compound & system & method & new C–Sr bond length in the product [Å] \\
\hline
SrF₂(111) & ligand transfer F* + AlCl(CH3)2 → CH3* + AlFCl(CH3), which hands CH3 to a top Sr atom (originally bonded to 7 F), 1.29 nm² cell & r²SCAN+rVV10 & 2.85 \\